Simulation summary

single adatom of Cu on Al(111) with one quarter of its top-layer sites taken by W | transition-state theory on RPBE with r2SCAN+rVV10's prefactor (remark: not checked against measurements; the adatom is metastable, as it's lower once it enters or rearranges the surface; the added element's arrangement is assumed; the prefactor is assumed, and may be tenfold off) | rate per path of exchange with a surface atom (25 °C): 9.6e+08 s⁻¹ | rate per path of exchange with a surface atom (100 °C): 4.4e+09 s⁻¹ | rate per path of exchange with a surface atom (250 °C): 2.5e+10 s⁻¹ | rate per path of exchange with a surface atom (400 °C): 6.6e+10 s⁻¹
Cr adatom on Pd(100) | transition-state theory on RPBE with PBEsol's prefactor (remark: the same calculation in r2SCAN+rVV10 missed its lab check on barriers; the slab's magnetism may be an artefact; the prefactor is assumed, and may be tenfold off) | rate per path of exchange with a surface atom (25 °C): 8e+06 s⁻¹ | rate per path of exchange with a surface atom (100 °C): 1.1e+08 s⁻¹ | rate per path of exchange with a surface atom (250 °C): 2.3e+09 s⁻¹ | rate per path of exchange with a surface atom (400 °C): 1.3e+10 s⁻¹
Pb adatom on Cu(110) | transition-state theory on r2SCAN+rVV10 (remark: this method missed its lab check on barriers; the prefactor is assumed, and may be tenfold off) | rate per path of exchange with a surface atom (25 °C): 61000 s⁻¹ | rate per path of exchange with a surface atom (100 °C): 1.7e+06 s⁻¹ | rate per path of exchange with a surface atom (250 °C): 8e+07 s⁻¹ | rate per path of exchange with a surface atom (400 °C): 6.6e+08 s⁻¹
isolated Co adatom on one Cu layer pseudomorphic with Ru(0001) | transition-state theory on PBEsol with r2SCAN+rVV10's prefactor (remark: not checked against measurements; the adatom is metastable, as it's lower once it enters or rearranges the surface; functionals disagree on its spin; the added element's arrangement is assumed; the prefactor is assumed, and may be tenfold off; only a scale, as the barrier is under 3 kT) | rate per path of exchange with a surface atom (250 °C): 2.3e+11 s⁻¹ | rate per path of exchange with a surface atom (400 °C): 3.9e+11 s⁻¹
Mg adatom on Fe(100) | transition-state theory on r2SCAN+rVV10 with RPBE's prefactor (remark: this method missed its lab check on barriers; the prefactor is assumed, and may be tenfold off) | rate per path of exchange with a surface atom (25 °C): 0.00052 s⁻¹ | rate per path of exchange with a surface atom (100 °C): 0.78 s⁻¹ | rate per path of exchange with a surface atom (250 °C): 3300 s⁻¹ | rate per path of exchange with a surface atom (400 °C): 340000 s⁻¹
a single V adatom on Pt(100) | transition-state theory on RPBE with r2SCAN+rVV10's prefactor (remark: the same calculation in r2SCAN+rVV10 missed its lab check on barriers; functionals disagree on its spin; the prefactor is assumed, and may be tenfold off; only a scale, as the barrier is under 3 kT) | rate per path of exchange with a surface atom (25 °C): 4.3e+11 s⁻¹ | rate per path of exchange with a surface atom (100 °C): 7.2e+11 s⁻¹ | rate per path of exchange with a surface atom (250 °C): 1.3e+12 s⁻¹ | rate per path of exchange with a surface atom (400 °C): 1.8e+12 s⁻¹